trigonal lithium zinc scandium nitride LiZnScN2 (#156) by a learned potential, at 300 K with vibrations, on a structure that the potential relaxed and DFT didn't => MLIP atomic volume at 300 K with phonon contributions 10.34 Å3/atom
orthorhombic Co-Ni-Pt compound CoNi4Pt (#65) by r2SCAN meta-GGA => shear modulus μ 102 GPa, Young's modulus of elasticity 266 GPa
BaMn3FeF11 (R3) by r2SCAN meta-GGA => formation energy -2.99 eV per atom
tetragonal zirconium tungsten boride Zr2W3B3 (#127) by r2SCAN meta-GGA => formation energy -0.37 eV per atom
Ti4VMoC3N3 (P63mc) by r2SCAN meta-GGA => formation energy -1.25 eV per atom
hexagonal magnesium nickel antimonide Mg3NiSb (#176) by r2SCAN+rVV10 => atomic volume 20.9 Å3/atom
orthorhombic V-Pd-Au compound VPdAu (#40) by r2SCAN meta-GGA => density 12.58 g/cm³, E_coh per atom 4.33 eV per atom, density of states at the Fermi level 0.23 per eV per atom
CoPb (P4/nmm) by r2SCAN meta-GGA (remark: the magnetic order is undecided) => largest atom-resolved magnetic moment 1.95 μB, saturation magnetization 0.51 T, Fermi-level spin polarization magnitude 36 %, magnetic energy difference ΔE = E_other − E_FM (lowest-energy other order) 0.0 meV per magnetic atom
rhombohedral magnesium zinc oxide Mg2ZnO3 (#160) by r2SCAN meta-GGA => net spin moment 0.00 Bohr magnetons per atom
monoclinic Mn2GeWO6 (#14) by r2SCAN+U => net spin moment 0.80 Bohr magnetons per atom
ScSn3Bi5 (P1) by r2SCAN+rVV10 => net spin moment 0.00 Bohr magnetons per atom
triclinic hafnium tungsten oxide HfWO4 (#2) by r2SCAN+U (remark: the magnetic order is undecided) => net spin moment 0.33 Bohr magnetons per atom
monoclinic barium indium oxide BaIn2O4 (#11) by r2SCAN meta-GGA => formation energy -2.17 eV per atom
monoclinic KZn2Po2 (#12) by r2SCAN meta-GGA => net spin moment 0.00 Bohr magnetons per atom
monoclinic SnSb2O7 (#15) by r2SCAN+rVV10 => calculated direct band gap 1.39 eV
rhombohedral potassium lanthanum nickel nitride KLaNiN2 (#166) by r2SCAN meta-GGA => largest atom-resolved magnetic moment 1.11 μB, saturation magnetization 0.00 T, magnetic energy difference ΔE = E_other − E_FM (lowest-energy other order) -10 meV per magnetic atom
Fe3Rh3Pt2 (R-3m) by r2SCAN meta-GGA => formation energy -0.20 eV per atom
V12Al3C8 (P63/mcm) by r2SCAN meta-GGA => formation energy -0.64 eV per atom
orthorhombic Cs4NaPbNS3 (#63) by r2SCAN meta-GGA (remark: the magnetic order is undecided) => net spin moment 0.00 Bohr magnetons per atom
orthorhombic CuMnTeO6 (#33) by r2SCAN+U => maximal altermagnetic spin-splitting energy 0.12 eV, average altermagnetic (AM) splitting of opposite-spin bands 0.014 eV, energy gain of the most stable altermagnetic configuration over the lowest non-altermagnetic one 1.2 meV per magnetic atom
CaMnBeP2 (P4/nmm) by r2SCAN meta-GGA => formation energy -0.82 eV per atom
triclinic Y4Be4(BO4)[B3O8(OH)2](OH)6 (#1) by r2SCAN+rVV10 => shear modulus μ 86 GPa, Young's modulus of elasticity 215 GPa
(110)-oriented hexagonal chromous sulfide surface (#194) by r2SCAN meta-GGA => workfunction 5.06 eV
triclinic TiSeF8 (#2), without spin polarization by r2SCAN+rVV10 => formation energy -2.75 eV per atom